Computed values

rutile-phase TiO<sub>2</sub> containing 1 Al in place of Ti and 1 F in place of O per 8 formula units, most stable configuration found, (001)-oriented film, +2% in-plane biaxial strain, Cm symmetry, axes of the ideal rutile cell, a ≤ b; PBEsol (remark: the same calculation in PBEsol on the r2SCAN+rVV10 structure missed its lab check); optical permittivity along a 6.00; optical permittivity along b 6.00; optical permittivity along c 7.28
anatase cell of 12 TiO<sub>2</sub> units in which strontium replaces 1 of the titanium atoms and 1 oxygen atom is missing, space group P1, fully optimized lattice, most stable atomic arrangement found, axes referred to ideal anatase with a ≤ b; PBEsol (remark: the same calculation in PBEsol on the r2SCAN+rVV10 structure missed its lab check; the anatase cell is partly reconstructed); optical permittivity along a 5.88; optical permittivity along b 6.19; optical permittivity along c 5.60
anatase TiO2 with 2 Y for Ti and 1 O vacancy in 8 formula units, lowest arrangement found, stress-free, space group P1, the ideal anatase cell's axes a ≤ b; LDA (remark: the same calculation in PBEsol on the r2SCAN+rVV10 structure missed its lab check; the anatase cell is probably only metastable; the anatase cell is partly reconstructed); optical permittivity along a 5.28; optical permittivity along b 5.15; optical permittivity along c 5.32
perovskite phase of LaYO<sub>3</sub>, Pnma (No. 62), unstressed, pseudo-cubic axes ordered a ≤ b ≤ c; PBEsol (remark: the same calculation in PBEsol on the r2SCAN+rVV10 structure missed its lab check); optical permittivity along a 4.74; optical permittivity along b 4.74; optical permittivity along c 4.48
anatase cell of 8 TiO<sub>2</sub> units in which aluminum replaces 2 of the titanium atoms and 1 oxygen atom is missing, lowest arrangement found, (101) film at 0% biaxial strain, space group P-1, the ideal anatase cell's axes; PBEsol on r2SCAN+rVV10 geometries (remark: this method missed its lab check; the anatase cell is partly reconstructed; for one orientation of the dopants); optical permittivity along a 5.53; optical permittivity along b 5.55; optical permittivity along c 5.57
TiO<sub>2</sub> in the anatase structure with 1 interstitial Be accompanying 1 Be-for-Ti substitution per 16 formula units, space group P1, fully optimized lattice, most stable atomic arrangement found, axes referred to ideal anatase with a ≤ b; LDA (remark: the same calculation in PBEsol on the r2SCAN+rVV10 structure missed its lab check); optical permittivity along a 6.16; optical permittivity along b 6.54; optical permittivity along c 5.93
anatase cell of 12 TiO<sub>2</sub> units in which boron replaces 2 of the titanium atoms and 1 oxygen atom is missing, space group P1, fully optimized lattice, most stable atomic arrangement found, axes referred to ideal anatase with a ≤ b; LDA (remark: the same calculation in PBEsol on the r2SCAN+rVV10 structure missed its lab check); optical permittivity along a 5.79; optical permittivity along b 5.70; optical permittivity along c 5.38
RP Ca<sub>2</sub>ZrO<sub>4</sub>, (001)-oriented film, +2% in-plane biaxial strain, Pbca phase, ideal RP cell axes, a ≤ b; PBEsol on r2SCAN+rVV10 geometries (remark: this method missed its lab check); optical permittivity along a 4.21; optical permittivity along b 4.21; optical permittivity along c 4.07